Within r2SCAN, IrSe₂(0001) surface in P-3m1 is found to have an E_vac − EF of 5.6 eV.